trigonal Sn₄I₇Br in P3m1, no. 156 was studied in r2SCAN+rVV10, where its conduction-band effective mass equals 0.53 mₑ.

Within r2SCAN+U, rhombohedral MnSO₃ in R3̄, no. 148 is found to have a conduction-band effective mass of 12.00 mₑ.

orthorhombic LiK₂CsCl₄ in Cmcm, no. 63 was studied in r2SCAN+rVV10, where its conduction-band effective mass equals 0.46 mₑ.

Within r²SCAN, RbKNpO4 in I4mm is found to have a conduction-band effective mass of 2.30 mₑ.

Within r2SCAN+rVV10, orthorhombic NpLiCsS₃ in Cmcm, no. 63 is found to have a conduction-band effective mass of 5.70 mₑ.

Within r2SCAN+rVV10, monoclinic Al₂GaTe₃ in C2/m, no. 12 is found to have a conduction-band effective mass of 0.42 mₑ.

Within r2SCAN+rVV10, BaZrS3 in Cc is found to have a conduction-band effective mass of 0.34 mₑ.

tetragonal PdCuK₂F₆ in I4/mmm, no. 139 was studied in r²SCAN, where its conduction-band effective mass equals 2.50 mₑ.

Within r2SCAN+rVV10, cubic MgSrCs₂I₆ in Fm3̄m, no. 225 is found to have a conduction-band effective mass of 0.35 mₑ.

orthorhombic RaN₂H₁₄B₂ in Pnc2, no. 30 was studied in r2SCAN+rVV10, where its conduction-band effective mass equals 0.60 mₑ.

Within r2SCAN+U, triclinic VGa₂MgO₆ in P1, no. 1 is found to have a conduction-band effective mass of 4.50 mₑ.

tetragonal SnS in P4/m, no. 83 was studied in r2SCAN+rVV10, where its conduction-band effective mass equals 0.89 mₑ. Measurements on SnS (Pnma) find an electron mass of 0.45 m_e (density-of-states, approximate).